Ga6AlAs7 (gallium aluminum arsenide) (R3), light: sun, lifetime: 1, gap: HSE06, bands: semilocal | HSE06, with r2SCAN's spin-orbit correction | calculated band gap E_g in the photovoltaic cell 1.47 eV